Calculated properties

- (100)-oriented Si₀.₅Ge₀.₅ (2×1 surface reconstruction, termination of 1 Cl/dimer atom), recoil ejection of GeCl from the surface, kick along the outward normal to the group GeCl as a whole, which has 3 Ge-Si bonds to the surface and whose Ge lies 2.09 Å below the highest atom, 1.22 nm² cell at 0 K, one trajectory after a recoil of 7.903 eV: r²SCAN molecular dynamics magnetic moment enclosed by the atom-centred spheres of the GeCl at a simulation time of 163.48 fs 0.00 μ_B, magnetic moment enclosed by the atom-centred spheres of the GeCl at a simulation time of 211.18 fs 0.22 μ_B